cerium-doped HfO2, monoclinic P21/c polymorph, 6.25% cation-site doping, on a (001) polar-phase template at +2% epitaxial strain, in its own energetically favored orientation, one Hf30Ce2O64 quasirandom configuration by DFT-PBEsol (remark: not checked against measurements) → energy relative to the polar orthorhombic Pca2_1 film -77.6 meV per formula unit